Simulation summary

According to r²SCAN+rVV10, C(0001) [P6₃/mmc] grown on AgScO₂(0001) [R-3m] (remark: this method failed a lab check: work of separation) has a work of separation of 0.634 J/m².

At the r²SCAN+rVV10 level, Sn(100) [I4₁/amd] grown on ScGe(010) [Cmcm] shows a work of separation of 1.64 J/m², a shortest distance across of 2.97 Å and a contact potential of 1.23 eV.

According to r²SCAN+rVV10, Gd₃BiO₃(20-1) [C2/m] grown on CaO(100) [Fm-3m] has a work of separation of 0.584 J/m², a shortest distance across of 2.26 Å and an interface dipole of 2.41 eV.

According to r²SCAN+rVV10, CoSi₂(110) [Fm-3m] grown on Ta₂N(10-10) [P-31m] has a work of separation of 3.60 J/m², a shortest distance across of 2.04 Å and a contact potential of 0.830 eV.

According to r²SCAN+rVV10, CuI(110) [F-43m] grown on MoTe₂(0001) [P6₃/mmc] has a work of separation of 0.193 J/m², a shortest distance across of 3.79 Å and an interface dipole of -0.161 eV.

At the r²SCAN+rVV10 level, Si(111) [Fd-3m] grown on RuSi(100) [P2₁3], lattice match 2 shows a work of separation of 3.16 J/m², a shortest distance across of 2.31 Å and an interface dipole of -0.176 eV.

According to r²SCAN+rVV10, SrRuO₃(010) [Pnma] grown on NdCd(100) [Pm-3m] has a work of separation of 5.66 J/m², a shortest distance across of 2.25 Å and a contact potential of 1.81 eV.

According to r²SCAN+rVV10, CoAl(110) [Pm-3m] grown on CuAlTe₂(110) [I-42d] (remark: this method failed a lab check: work of separation) has a work of separation of 1.75 J/m².

At the r²SCAN+rVV10 level, CoPt(001) [P4/mmm] grown on RuAs₂(101) [Pnnm] (remark: this method failed a lab check: work of separation) shows a work of separation of 3.39 J/m².

At the r²SCAN+rVV10 level, Fm-3m MgS(100) on P63/mmc BN(0001), fit 2 shows a work of separation of 0.322 J/m², a shortest distance across of 3.53 Å and an interface dipole of 0.307 eV.

According to r²SCAN+rVV10, ZrOS(110) [P2₁3] grown on SnO₂(100) [P4₂/mnm] has a work of separation of 1.51 J/m², a shortest distance across of 2.03 Å and an interface dipole of -0.269 eV.

At the r²SCAN+rVV10 level, PdSe₂(001) [Pbca] grown on Ge(110) [Fd-3m], lattice match 3 shows a work of separation of 0.915 J/m², a shortest distance across of 2.40 Å and an interface dipole of 0.0726 eV.

At the r²SCAN+rVV10 level, P21/m ZrTe3(001) on P6/mmm TiB2(10-11) shows a work of separation of 1.08 J/m², a shortest distance across of 2.52 Å and a contact potential of 0.322 eV.

At the r²SCAN+rVV10 level, P21/c MoO2(10-1) on F-43m AlSb(110) (remark: this method failed a lab check: work of separation) shows a work of separation of 1.27 J/m².

At the r²SCAN+rVV10 level, SnO₂(110) [P4₂/mnm] grown on Mg₂Si(110) [Fm-3m] shows a work of separation of 1.75 J/m², a shortest distance across of 1.79 Å and an interface dipole of 1.48 eV.

According to r²SCAN+rVV10, P-4m2 AlGaAs2(112) [zincblende (110)] on P21/c SrNb2O6(010) has a work of separation of 0.710 J/m², a shortest distance across of 1.82 Å and an interface dipole of 1.19 eV.